PBEsol predicts that a Bi-on-Te substitution in PtSeTe (P3m1, trigonal) (1 in 9) has a unit-cell parameter a of 3.920 Å, a unit-cell parameter c of 4.955 Å, a mean dopant–neighbour distance over the 3 closest atoms of 2.740 Å and an atomic volume change ΔΩ/Ω$_0$ of 0.641 %.
PBE gives the (10-10) surface of Ta2ZrN3 (P-62m) (9.2 Å film) a density of electronic states g(E) within roughly 0.2 eV on either side of the Fermi level of 0.392 states/eV per atom.
r²SCAN+rVV10 predicts that a 2D slab of CrGeTe$_3$ (R$\bar{3}$, rhombohedral) (1 layer) has an electron affinity χ of 4.47 eV.
PW91 predicts that the (110) surface of B2 ScRu (Pm-3m) (9.1 Å film) (remark: doubtful: it includes the strain energy of another functional's geometry) has a surface energy per unit area of 1.84 J/m^2.
PBEsol gives a (10$\bar{1}$0)-oriented AlN surface (13.5 Å film) a ⟨d$_{NN}$⟩ of 1.856 Å, a film thickness measured between the outermost atomic centers of 11.64 Å and a minimum nearest-neighbour distance of 1.774 Å.
PBEsol gives Mg substituting for Zn (next to 8 Al and 4 Zn) in Zn3Al5 (P2/m) (1 in 12) (remark: doubtful) an energy of substitution of -0.04 eV.
PBE+D3(BJ) gives WMoTe4 (Cm) a V/N of 24.4 Å^3/atom.
PBE predicts that CdMgMoO$_8$W (P2, monoclinic) has a calculated band-gap energy of 2.61 eV.